crystal	space group	system	functional	result
MnB	Cmcm	Co substituting for Mn, 1 in 12	r2SCAN+rVV10	density of states within about 0.4 eV of the Fermi level 0.371 states/eV per atom; spin polarisation near the Fermi level -0.53 %; net spin moment of the cell 24.83 μB; largest spin moment on one atom 2.401 μB
Nb4FeP	P4/mcc, no. 124	-	AM05	density of states within about 0.4 eV of the Fermi level 0.986 states/eV per atom